We ran r²SCAN+rVV10 on a single Ag atom adsorbed on monolayer 1T-HfS2 (remark: may depend on the cell and k-mesh) and found that its d_min(adatom–S) at the saddle point of the lowest-energy hopping path is 2.44 Å, its elevation above the unadsorbed surface's outermost atom at the activated state of the easiest hop is 1.54 Å, its net atomic charge from Bader analysis at the saddle of the easiest hop is 0.55 e and its adatom local spin magnetic moment, magnitude, by Hirshfeld analysis at the saddle of the minimum-barrier hop is 0.00 μB.
When a short-circuited metal-insulator-metal stack (metal: Pt(111), insulator: wurtzite Al0.67Sc0.33N(0001)) (8 cation planes thick, ordered alloy with zigzag chains of the rarer cation, fcc Pt strained to fit the film, single domain, with 1/3 O added for each outermost cation at its top interface, at the top electrode) is calculated with TASK on r²SCAN+rVV10 geometries (remark: the same calculation in r2SCAN+rVV10 missed its lab check; an interface reacted; includes any change in the interface's bonding), the change in electron Schottky barrier height on polarization reversal (P away from minus toward the electrode) is 0.63 eV.
We ran DD-r²SCAN on calcium substituting for gallium paired with the gallium vacancy in beta-gallium oxide (space group C2/m) (on the 4-fold O-coordinated Ga site (mean Ga–O 1.84 Å) and the 6-fold O-coordinated Ga site (mean Ga–O 2.00 Å), magnetic moment 2 μB in the +2 charge state and 1 μB in the +1 state, metastable configuration for charges +2 and +1) (remark: one charge is never the lowest (negative U); the same atoms are lower as another defect; may be a broken-symmetry spin state; from an extrapolated curve; such values missed their lab check) and found that its structural relaxation energy of the q = +2 state from the atomic positions of the q = +1 state is 1.16 eV and its Huang–Rhys factor on the q = +2 potential energy surface, starting from the q = +1 structure is 28.
We ran r²SCAN+rVV10 on a single Nb adatom at a close-packed step on the Ag(100) surface (remark: the adatom is metastable, as it's lower once it enters or rearranges the surface) and found that its E_step − E_terrace (adatom at the lower step edge) is -0.546 eV.
When Mg_6/Ge(100)-p(2×2), clean, asymmetric dimers (non-reacted adsorption configuration) is calculated with HSE06+D3(BJ)//r²SCAN+rVV10 (remark: the same calculation in r2SCAN+rVV10 missed its lab check; an atom lies within the surface; may include a change of the surface itself; a larger cell may hold a lower, longer shape; rests on an intact structure that is metastable against reacting with the surface; the flat form isn't level), the energy of the heaped or upright form relative to the flat-lying form is 0.79 eV.
When strontium substituting for hafnium paired with the oxygen vacancy in monoclinic hafnium oxide (space group P21/c) (charge -2, on the O site with 3 Hf at 2.04 to 2.14 Å, atom: Hf with 6 O at 2.07 to 2.38 Å, 2.0 Å from the defect) is calculated with PBEsol ΔSCF on r²SCAN geometries (remark: such values missed their lab check, which had only other elements; the frozen core may make Hf's shifts 10 to 20% too large), the Hf 4f binding energy shift with respect to the pristine bulk is -0.89 eV.
We ran r²SCAN-D4/SMD//B3LYP-D4 with 12 explicit outer waters on the dissociation equilibrium [Sn(C2H8NO)(OH)(H2O)2]²⁺ ⇄ H⁺ + [Sn(C2H7NO)(OH)(H2O)]⁺ + H2O in aqueous medium (ligand, in any protonation state: ethanolamine) (remark: the same calculation in ωB97M-V/SMD missed its lab check; the method's mean absolute error on like measurements is 2.6 log units) and found that its pKa value at 25 °C is 4.4.
When an O atom (bonded to C, and to Ta of the surface) of intact adsorbed acetic acid on amorphous Ta2O5 with 4.7 OH groups/nm² (surface concentration Γ = 0.79 nm⁻²) is calculated with PBEsol ΔSCF on r²SCAN+rVV10 geometries (remark: its lab check passed, but had no case like this; one small patch, and a learned potential made the glass; the surface is metastable, as it has a lower form; at best metastable, as a reacted form is lower), the O 1s core ionization energy (relative to the vacuum level of the surface with no adsorbate, calibrated using one experimental peak) is 537.39 eV and the ΔBE(O 1s) vs. the substrate peak is 2.05 eV.
When the gas-phase reaction W(CH3O)2Br3 + CH3OH → W(CH3O)3Br2 + HBr is calculated with r²SCAN-D4//ωB97X-D3(BJ) (remark: the same calculation in ωB97M-V missed its lab check on activation energies; the saddle lies below the separated products; strong spin-orbit coupling is left out), the doublet TS enthalpy relative to isolated reactants (T = 298 K) is -11.6 kJ mol⁻¹.
When a substitutional germanium atom paired with a substitutional sulfur atom in c-silicon (total magnetic moment 1 μB for q = +1 and 0 μB for q = 0) is calculated with r2SCAN meta-GGA (remark: this method missed its lab check), the donor level (1+/0) above Ev is 0.61 eV and the donor level (1+/0) below Ec is 0.16 eV.
We ran DFT (PBEsol) on Ca/Si co-substituted wurtzite GaN with cation-site fractions of 16.7% Ca and 16.7% Si ((0001) film with εxx = εyy = +2% in the film plane, one Ga32Ca8Si8N48 SQS supercell, all dipoles reversed together via the layered hexagonal structure) (remark: not checked against measurements) and found that its polarization switching barrier is 396.7 meV per formula unit, its E_reversed − E_initial (dopants fixed in place) is 1.9 meV per formula unit and its half of the polarisation reversal 2P_s along the c-axis is 119.4 μC cm⁻².
We ran LAK on r²SCAN geometries on Zn2SnO4 (P4122) with 3.12% of the Zn atoms replaced by Ce (7.7×10²⁰ cm⁻³) (periodically repeated neutral dopants, site with 4 O neighbors, r2SCAN lattice constants of the pristine host, no SOC) (remark: not checked against measurements; the relaxation didn't fully converge) and found that its EV(doped) − EV(undoped) with the host cores aligned is -0.035 eV, its spectral weight PKm(k) of the valence band edge state is 97 %, its Ce-projected weight of the valence-band edge is 0.1 %, its valence-band-edge spin splitting ΔEv (minority − majority) is 0.000 eV, its ΔEC on doping (host-core aligned) is 0.045 eV and its retained spectral weight at the conduction band minimum (CBM) is 95 %.